Computed values

- single In impurity in OSG (SiCOH) with a CH3/Si ratio of 1, charge state +1, E_F at midgap, averaged over the lowest-energy site of each cell: DD-PBE0 on r2SCAN geometries (remark: not checked against measurements; the glass is a bond-switching model) solution energy relative to a free In atom -1.40 eV
- α-quartz SiO₂, P–vacancy complex (P_{Si}–V_{Si}), charge 0, spin 1/2, about C1 symmetry, nucleus: Si with 4 O at 1.60 to 1.69 Å, 2.44 Å from the atom with the most spin: PBEsol on HSE06 geometries (remark: the isotropic part lacks core polarization) A_iso(²⁹Si) 10.6 MHz, ²⁹Si anisotropic hyperfine parameter b (with A∥ = a + 2b) 0.87 MHz
- (0001) face of beta-Si₃N₄ carrying 6.0 NH₂ sites and 6.0 NH sites per nm², gain peak (mostly the twist of NH2 bonded to two Si; the higher in wavenumber of 2 such) in the infrared difference spectrum (after less before, reacting groups only, field normal to the surface, 20 cm-1 line width) of the step N-MoF5* + NH3 → N-MoF4(NH2)* + HF (earlier: MoF6 binds at N-H and loses F as HF; one surface proton had also moved), cell area 1.5 nm²: r2SCAN+rVV10 (remark: not checked against measurements; the product may have lower forms) height-matched single-line IR intensity gained per simulation cell 41 km/mol
- InGaZnO₄ (amorphous, 6.9 surface OH per nm²), O atom (in C3H8AlO2; bonded to C and Al, and to Ga of the surface) of the adsorbed product of the step O-AlMe(OiPr)* + H2O → O-Al(OH)(OiPr)* + CH4 (earlier: AlMe2(OiPr) monomer binds at O-H and loses Me as CH4), at a coverage of 0.86/nm²: PBEsol ΔSCF on r2SCAN+rVV10 geometries (remark: not checked against measurements; one small patch, and a learned potential made the glass; the surface is metastable, as it has a lower form; the product may have lower forms) O 1s core-level shift (CLS) referenced to the O with bonded neighbors C and Al in the free Me2Al(OiPr) molecule 0.20 eV
- bare monoclinic HfO2(001), etch step *HfF2 + HF(g) → *HfF2-F + H (on 1 O) (HF splitting its H-F bond; once the site has reacted with 2 HF), 1.06 nm² cell: r2SCAN+rVV10 (remark: the saddle covers only a later part of the step; the saddle may be that of another motion; the surface is metastable, as it has a lower form) ZPE correction to E_a (from the adsorbed state) 0.03 eV, zero-point energy correction to the transition-state energy, relative to the separated reactants 0.09 eV
- SiBr₃ + I⁻ channel of DEA to gaseous SiBr₃I: r2SCAN-D4//ωB97X-D3(BJ) (remark: not checked against measurements) thermochemical reaction threshold ΔE(0 K) -0.18 eV
- the gas-phase reaction C6H5NH2 + Si(OH)(OSiH3)3 → H2O + Si(OSiH3)3(NHC6H5), second reactant: a molecular model of a lone silanol; surface modeled: silica: PW6B95-D3(BJ)//ωB97X-D3(BJ) (remark: not checked against measurements) activation enthalpy ΔH‡ at 298 K for the singlet pathway from isolated reactants 110.3 kJ mol⁻¹
- thermal ALD of Ru on Ru(0001) using Ru(CH₂CHCHCH₂)(CO)₃ and H₂O, doses: 10 Pa for 2 s then 100 Pa for 10 s, with 5 s purges: a mean-field microkinetic model on rev-vdW-DF2 (worse than guessing on published processes) (remark: this model missed its lab check; the precursor already loosens a ligand as it lands; the model has no sink for the precursor's carbon, so any that stays limits growth; no sign that the precursor is stable; rests on which adsorbates are assumed to crowd each other; the precursor may go on decomposing, so the real window may end far lower; the film may be impure) ALD process window, max. temperature (50–400 °C scanned) 400 °C
- P substituting for Cu at the (211) twin boundary in θ-CuAl2, segregant areal density 2.71 nm^-2: r2SCAN + Landauer transport (remark: this method missed its lab check on pure metals' clean boundaries; may include another fault beside the boundary; may not be converged) ΔRA relative to the clean boundary 0.104 fΩ m², Sharvin-corrected specific resistance 1.02 fΩ m², average reflection probability R 49.2 %, Landauer G/A 0.4833 ×10¹⁵ S/m²
- gaseous chlorodiethylaluminium (AlEt2Cl), C atom (bonded to 2 H, C and Al; one of 2 alike), isolated gas-phase molecule: RPBE ΔSCF on r2SCAN+rVV10 geometries (remark: its lab check passed, but lacked some of these elements) vacuum-referenced C 1s core-level binding energy calibrated against one experimental peak 289.77 eV, C 1s XPS peak shift in binding energy, referenced to C with 4 bonded H neighbours in CH₄ vapour -1.07 eV
- gaseous MgCl(NMe2): PBE0-D3(BJ) magnitude of the dipole moment 1.82 D, HOMO eigenvalue -5.75 eV, theoretical HOMO–LUMO gap 4.41 eV, ZPVE 215.9 kJ mol⁻¹, S⦵(298 K) 352 J/(mol K), harmonic frequency of the mode with the highest IR intensity 2944 cm⁻¹
- gas-phase dissociative electron attachment e⁻ + Si(allyl)Me3 → Si(allyl)Me2 + CH3⁻: B2GP-PLYP-D3(BJ)//ωB97X-D3(BJ) (remark: not checked against measurements) thermochemical reaction threshold ΔE(0 K) 3.88 eV
- oxygen interstitial (O_i) in a-In-Ga-Zn-O with In:Ga:Zn = 10:1:1, site whose q = 0 optimized structure is a peroxide, cation distances 2.29 and 2.37 Å (both In) for one O, 2.07 Å (Zn), 2.18 Å (In) and 2.30 Å (In) for the other: DD-PBE0 (remark: a learned potential made the glass; not checked against measurements, and a related check on crystals missed; one site in one model) trap depth E_c − E_t (2−/0) 0.95 eV, trap level E_t − E_v (2−/0) 1.81 eV
- isolated system of one neutral lithium atom and one neutral xenon atom, lab energies for Li on stationary Xe, classical scattering off the repulsive wall of the lowest electronic state found: scalar-relativistic r2SCAN (remark: not checked against measurements) stopping cross section due to elastic nuclear collisions at 105 eV 25.3 eV Å², stopping cross section due to elastic nuclear collisions at 316 eV 38.2 eV Å², stopping cross section due to elastic nuclear collisions at 1053 eV 52.4 eV Å², stopping cross section due to elastic nuclear collisions at 3159 eV 62.0 eV Å²
- freestanding ZrO₂ membrane with (101) faces and 5 cation layers, derived from the tetragonal P42/nmc polymorph, hkl in the 3.6 × 3.6 × 5.2 Å cell setting, 1 NH₃/45 Å² adsorbed on each face: r2SCAN+rVV10 (remark: not checked against measurements) mean metal–ligand bond distance ⟨d⟩ in metal layer 1 numbered from the surface and averaged over the two faces 2.144 Å, mean metal–ligand bond distance ⟨d⟩ in metal layer 2 numbered from the surface and averaged over the two faces 2.154 Å, mean metal–ligand bond distance ⟨d⟩ in metal layer 3 numbered from the surface and averaged over the two faces 2.158 Å
- a-In–Ga–Zn–O with cation ratio In:Ga:Zn = 3:2:1, 36 In atoms, melt-quench model no. 1, without defects: DFT (r2SCAN) (remark: not checked against measurements; a learned potential made the glass) initial-state σ(ΔE_B) of In 1s across atoms 0.28 eV, most negative initial-state In 1s XPS chemical shift from the mean binding energy -0.56 eV, maximum initial-state In 1s binding-energy shift relative to the mean over these atoms 0.59 eV